According to ωB97X-D3(BJ), gaseous SI⁻ (singlet, anion of: sulfur monoiodide) has a S-I distance of 2.381 Å. At the r2SCAN ΔSCF on r2SCAN+rVV10 geometries level, a B atom (bonded to 3 F) of gaseous boron trifluoride (BF3) (free molecule) shows a core-level B 1s binding energy (from the vacuum level, calibrated to one measured line) of 202.91 eV, a core-level B 1s binding-energy shift (relative to B bonded to 3 Cl in gaseous BCl3) of 2.93 eV, an initial-state part of the B 1s shift (relative to B bonded to 3 Cl in gaseous BCl3) of 0.44 eV and a final-state (screening) part of the B 1s shift (relative to B bonded to 3 Cl in gaseous BCl3) of 2.49 eV. According to PBEsol ΔSCF on r2SCAN+rVV10 geometries, a C atom (bonded to 3 H and C; C-C 1.52 Å) of intact adsorbed acetylacetone (enol) on bare TiSi2 (001) substrate (C54 phase) (surface coverage 0.64 nm⁻²) (remark: its lab check passed, but had no case like this; the thin slab distorts; the surface is metastable, as it has a lower form) has a core-level C 1s binding energy (from the Fermi level, calibrated to one measured line) of 285.19 eV. According to B2GP-PLYP-D3(BJ)//ωB97X-D3(BJ), the gas-phase dissociation SiF3(OiPr) → SiF3 + OiPr (remark: not checked against measurements) has a bond dissociation energy at 0 K of 5.48 eV. According to optB88-vdW//rev-vdW-DF2, cleavage of iodine from surface-bound Al(C2H5)I2, with Al(C2H5)I and I both staying adsorbed, on θ-CuAl2(001) terminated by aluminum (remark: the same calculation in rev-vdW-DF2 missed its lab check) has an activation barrier from the adsorbed reactant of 0.20 eV and an energy of the transition state relative to the gas-phase reactant of -1.90 eV. At the DFT (r2SCAN) level, the point defect F_i in GaInO4Zn (P2/m, no. 10) (ordered-cation model, N↑ − N↓ equivalent to 1 μB at q = 0 and 0 μB at q = -1) (remark: such barriers missed their lab check, and real ones can be far lower) shows a classical capture barrier from the configuration-coordinate curves (electron capture at charge 0) of 0.00 eV. According to harmonic transition-state theory on optB88-vdW//rev-vdW-DF2, the reaction Rh(C2H4)2(Cp)* → Rh(C2H4)(Cp)* + C2H4* on Rh(111) precovered with 5.7 NH per nm² (slab area 1.57 × 10⁻¹⁴ cm² per cell) (remark: the same calculation in rev-vdW-DF2 missed its lab check on clean surfaces' barriers; may be too fast, as any rise to the separated fragments isn't counted) has a log10 of the forward rate constant in s⁻¹ (200 °C) of -0.8, a log10 of the forward rate constant in s⁻¹ (300 °C) of 2.0, a log10 of the forward rate constant in s⁻¹ (400 °C) of 3.9 and a log10 of the reaction probability per collision from the gas (300 °C, if the layer doesn't block it) of -7.0. At the rev-vdW-DF2//r2SCAN+rVV10 level, N2H4 adsorbed on a β-Si3N4(0001) surface terminated with 6.0 OH nm⁻² and 6.0 NH nm⁻² (molecularly adsorbed at 0.67 per nm²) (remark: not checked against measurements; the surface is metastable, as it has a lower form) shows an adsorption energy (negative if bound) of -0.86 eV.